Simulation summary

According to r²SCAN, a Ga atom (bonded to 6 O; to 5 O without the defect; 2.41 Å from the defect) at interstitial H (charge +1; as a hydroxyl; nearest metals Ga at 2.4 Å, In at 2.6 Å, Ga at 2.9 Å, In at 2.9 Å and In at 3.1 Å) in amorphous indium-gallium oxide (2:1 In:Ga) (remark: such values missed their lab check; a learned potential made the glass) has a C_Q(⁷¹Ga) of 17.3 MHz and an electric-field-gradient (EFG) asymmetry η of 0.33.